Calculated properties

Compound & Case & Theory & Remark & log10 of the rate of passage through the TS in s⁻¹ per free site from the gas-phase reactant at 1 Torr and 25 °C & log10 of the rate of passage through the TS in s⁻¹ per free site from the gas-phase reactant at 1 Torr and 250 °C & log10 of the rate of passage through the TS in s⁻¹ per free site from the gas-phase reactant at 1 Torr and 600 °C & Base-10 logarithm of the first-order rate constant in s⁻¹ for reaction of the adsorbed reactant at 25 °C \\
\hline
bare α-quartz SiO2(0001), closed by siloxane bridges & etch step (*O)SiF3 + HF(g) → *OH + SiF4(g) (HF breaking the last Si-O back bond; once the site has reacted with 3 HF), 1.44 nm² cell & transition-state theory on HSE06-D3(BJ)//r²SCAN+rVV10 & r2SCAN+rVV10 missed its lab check on barriers & -11.0 & -5.4 & -2.3 & -3.5 \\